Within r2SCAN+rVV10, a surface Ru atom (bonded to H and 9 Ru; level with the adsorbate-free surface's top heavy atom; one of 4 alike) beside reacted Mo(C6H6)2 (split into C12H10Mo (on Ru) and 2 × H (on Ru)) on bare Ru(0001) (coverage 0.99 per nm²) (remark: other products may be lower) is found to have a ruthenium–hydrogen bond length of 1.92 angstrom, a shortest Ru–Ru bond of 2.57 angstrom and a longest Ru-Ru bond distance of 2.77 angstrom.